Computed values

compound; space group; case; theory; remark; result; observed
wurtzite BeO; -; substitutional molybdenum on the beryllium site; r2SCAN with HSE06 band edges; "less sure for a partly filled d or f shell; a charge may not be stable; the host's gap may be too narrow"; "(2-/-) double acceptor level above the valence band 8.38 eV; (2-/-) double acceptor level below the conduction band 1.19 eV"; -
m-ZrO2; -; substitutional silicon on the oxygen site, on the 4e site with 3 Zr + 1 O neighbours at a mean 2.21 Å; DD-RSH-CAM; an unsure finite-size correction; "(4+/6+) transition level above the valence band 3.78 eV; (4+/6+) transition level below the conduction band 2.51 eV"; -
3C-SiC; F-43m; Ta on C's site; G0W0@r2SCAN + r2SCAN relaxation energies; "spin-orbit coupling matters here, and is left out; less sure for a partly filled d or f shell; an unsure finite-size correction; a charge may not be stable; not converged with the cell's size; not checked against measurements"; (2+/3+) triple donor level above the valence band 0.82 eV; -
alpha-quartz SiO2; -; substitutional fluorine on the oxygen site, net spin 1 μB at charge 0 and 0 μB at charge -1, in a metastable form at charge -1; DFT-r2SCAN; "one charge is never the lowest (negative U); this method missed its lab check"; "acceptor ionization energy (-/0) 5.21 eV; (-/0) acceptor level below the conduction band 1.40 eV"; -
interstitial O in amorphous InGaZnO4; -; at a site where it rests at charge 0 as a peroxide ion, with O bonded to Ga at 2.00 Å, Zn at 2.28 Å, and O bonded to Ga at 1.93 Å, Zn at 2.14 Å, In at 2.43 Å; DFT-r2SCAN; "a learned potential made the glass; not checked against measurements, and a related check on crystals missed; one site in one model; includes a lasting rearrangement of the glass"; (2-/0) transition level above the valence band 0.51 eV; -
adatom of H on the Se face on free-standing monolayer WSSe (Janus 2H); -; -; dielectric-dependent range-separated hybrid r2SCAN; "the same atoms are lower as another defect; such values missed their lab check"; "(0/+) donor level above the valence band 1.13 eV; donor ionization energy (0/+) 1.63 eV; ε(+1/0) vs. vacuum -4.98 eV; acceptor ionization energy (-/0) 2.06 eV; (-/0) acceptor level below the conduction band 0.70 eV; ε(0/-1) vs. vacuum -4.05 eV"; -
zinc-blende GeSi; -; substitutional bromine on the germanium site; G0W0@r2SCAN + r2SCAN relaxation energies; "a lower state may be missing; not converged with the cell's size; not checked against measurements"; (0/+) donor level above the valence band 0.79 eV; -
β-Si3N4; P63/m; interstitial Si, net spin 1 μB at charge +1 and 0 μB at charge 0; DFT-HSE06; the spin is unsure; "(0/+) donor level above the valence band 3.59 eV; donor ionization energy (0/+) 2.18 eV"; -
zircon-type HfSiO4; -; phosphorus in an interstitial position; DD-RSH-CAM; "a lower state may be missing; an unsure finite-size correction; this method missed its lab check"; "(3+/5+) transition level above the valence band 3.85 eV; (3+/5+) transition level below the conduction band 5.01 eV"; -
sinoite (Si2ON2); -; zinc in an interstitial position; G0W0@r2SCAN + r2SCAN relaxation energies; "a lower state may be missing; the host's gap may be too narrow; the carriers probably lie mostly on the host's atoms; not converged with the cell's size; not checked against measurements"; "(0/+) donor level above the valence band 3.99 eV; (2-/0) transition level above the valence band 6.46 eV"; -
C on S's site in free-standing monolayer WS2 (2H) under 2% biaxial tension; -; -; DFT-HSE06; such values missed their lab check; "acceptor ionization energy (-/0) 1.36 eV; (-/0) acceptor level below the conduction band 0.52 eV; ε(0/-1) vs. vacuum -4.67 eV"; -
an adatom of Li on free-standing monolayer 1T-PtSe2; -; -; rev-vdW-DF2; such values missed their lab check; "(0/+) donor level above the valence band 0.91 eV; donor ionization energy (0/+) 0.39 eV; ε(+1/0) vs. vacuum -4.95 eV; acceptor ionization energy (-/0) 1.56 eV; (-/0) acceptor level below the conduction band -0.26 eV; ε(0/-1) vs. vacuum -4.30 eV"; -
Si; -; yttrium in an interstitial position, net spin 1 μB at charge +2 and 2 μB at charge +1; HISS; "the spin is unsure; this method missed its lab check"; "(+/2+) double donor level above the valence band 0.85 eV; (+/2+) double donor level below the conduction band 0.57 eV"; -
Sb on Sn's site in free-standing monolayer 1T-SnS2; -; -; r2SCAN+rVV10; such values missed their lab check; "(0/+) donor level above the valence band 1.04 eV; donor ionization energy (0/+) 0.91 eV; ε(+1/0) vs. vacuum -6.07 eV; acceptor ionization energy (-/0) 1.67 eV; (-/0) acceptor level below the conduction band 0.28 eV; ε(0/-1) vs. vacuum -5.44 eV"; -
GaSb (gallium antimonide); -; tantalum in an interstitial position; r2SCAN+rVV10 with HSE06 band edges; "an unsure finite-size correction; a lower state may be missing; spin-orbit coupling matters here, and is left out; less sure for a partly filled d or f shell"; "(+/2+) double donor level above the valence band 0.44 eV; (+/2+) double donor level below the conduction band 0.44 eV; (0/+) donor level above the valence band 0.73 eV; donor ionization energy (0/+) 0.15 eV"; -
2H-MoS2; P63/mmc; interstitial C; DFT-HSE06; "a lower state may be missing; a charge may not be stable; this method missed its lab check"; "(2-/-) double acceptor level above the valence band 1.16 eV; (2-/-) double acceptor level below the conduction band 0.29 eV"; -
free-standing 2H-MoTe2 monolayer with Pt at the Te site; -; -; rev-vdW-DF2; such values missed their lab check; "(0/+) donor level above the valence band -0.19 eV; donor ionization energy (0/+) 1.30 eV; ε(+1/0) vs. vacuum -5.27 eV; acceptor ionization energy (-/0) 1.12 eV; (-/0) acceptor level below the conduction band -0.02 eV; ε(0/-1) vs. vacuum -3.96 eV"; -
monoclinic HfO2; P21/c; Tc on Hf's site, net spin 0 μB at charge -3 and 1 μB at charge -4, in a metastable form at charge -3; DD-r2SCAN; "one charge is never the lowest (negative U); a lower electronic state was found"; "(4-/3-) transition level above the valence band 4.30 eV; (4-/3-) transition level below the conduction band 2.28 eV"; -
an adatom of Ni on free-standing monolayer h-BN; -; -; dielectric-dependent range-separated hybrid r2SCAN; such values missed their lab check; "(0/+) donor level above the valence band 2.84 eV; ε(+1/0) vs. vacuum -5.01 eV; acceptor ionization energy (-/0) 6.11 eV; ε(0/-1) vs. vacuum -1.74 eV"; -
ZnTe; F-43m; interstitial Ta; r2SCAN+rVV10 with HSE06 band edges; "a lower state may be missing; spin-orbit coupling matters here, and is left out; less sure for a partly filled d or f shell"; "(+/2+) double donor level above the valence band 1.27 eV; (+/2+) double donor level below the conduction band 1.05 eV; (0/+) donor level above the valence band 1.77 eV; donor ionization energy (0/+) 0.56 eV"; -
HfZrO4 (hafnium zirconium oxide); Cmmm; titanium in an interstitial position; G0W0@r2SCAN + r2SCAN relaxation energies; "a lower state may be missing; less sure for a partly filled d or f shell; the carriers may be the host's own; a charge may not be stable; the host's gap may be too narrow; a doubtful quasiparticle; not converged with the cell's size; not checked against measurements"; (2-/-) double acceptor level above the valence band 5.26 eV; -
B_i (intralayer) in free-standing monolayer 2H-WSe2; -; -; DFT-HSE06; "the same atoms are lower as another defect; such values missed their lab check"; "(0/+) donor level above the valence band 0.69 eV; donor ionization energy (0/+) 1.39 eV; ε(+1/0) vs. vacuum -4.78 eV; acceptor ionization energy (-/0) 1.26 eV; (-/0) acceptor level below the conduction band 0.81 eV; ε(0/-1) vs. vacuum -4.21 eV"; -
GaP (gallium phosphide); -; substitutional copper on the gallium site, in its lowest form at each charge; DFT-r2SCAN; not checked against measurements; "acceptor ionization energy (-/0) 0.22 eV; pressure coefficient of the energy separation from the VBM up to the (0/-1) level -2 meV/GPa; ∂(E_CBM − ε(0/-1))/∂P -17 meV/GPa"; GaP (F-43m): defect level above the valence band 0.5 eV (for Cu, acceptor, neutral to singly ionized, substitutional metal site)
wurtzite GaN; P63mc; Cu on Ga's site, net spin 3 μB at charge +1 and 2 μB at charge 0; HISS; this method missed its lab check; "(0/+) donor level above the valence band 0.46 eV; donor ionization energy (0/+) 3.60 eV"; -
rutile TiO2; P42/mnm; interstitial F; DD-RSH-CAM; "a lower state may be missing; the guest may have taken a host atom's site; this method missed its lab check"; "(-/+) transition level above the valence band 2.53 eV; (-/+) transition level below the conduction band 1.55 eV"; -
α-quartz GeO2; -; magnesium in an interstitial position; DFT-HSE06; "a lower state may be missing; the host's gap may be too narrow; this method missed its lab check"; "(0/2+) transition level above the valence band 4.12 eV; (0/2+) transition level below the conduction band 1.73 eV"; -
cassiterite (SnO2); -; substitutional indium on the tin site, in its lowest form at each charge; HSEsol; not checked against measurements; "acceptor ionization energy (-/0) 0.45 eV; pressure coefficient of the energy separation from the VBM up to the (0/-1) level -4 meV/GPa; ∂(E_CBM − ε(0/-1))/∂P 57 meV/GPa"; -
YAG (Y3Al5O12); Ia-3d; silicon in an interstitial position; r2SCAN with HSE06 band edges; "a lower state may be missing; an unsure finite-size correction; the host's gap may be too narrow"; "(2+/4+) transition level above the valence band 3.70 eV; (2+/4+) transition level below the conduction band 2.56 eV"; -
ZnSe (zinc selenide); -; substitutional fluorine on the selenium site; DFT-HSE06; "the host's gap may be too narrow; this method missed its lab check"; "(-/+) transition level above the valence band 2.09 eV; (-/+) transition level below the conduction band 0.33 eV"; -
bixbyite In2O3; Ia-3; Be on In's site, on the 24d site with 6 O neighbours at a mean 2.19 Å; r2SCAN with HSE06 band edges; "the host's gap may be too narrow; the carriers probably lie mostly on the host's atoms; this method missed its lab check"; "(2+/3+) triple donor level above the valence band 0.54 eV; (2+/3+) triple donor level below the conduction band 2.07 eV; (+/2+) double donor level above the valence band 0.84 eV; (+/2+) double donor level below the conduction band 1.77 eV; (-/+) transition level above the valence band 1.39 eV; (-/+) transition level below the conduction band 1.22 eV"; -
vacant Se site in free-standing monolayer 1T-SnSe2; -; -; DFT-HSE06; "depends on the cell's size; such values missed their lab check"; "(2-/0) transition level above the valence band 2.00 eV; (2-/0) transition level below the conduction band -0.48 eV; ε(0/-2) vs. vacuum -4.58 eV"; -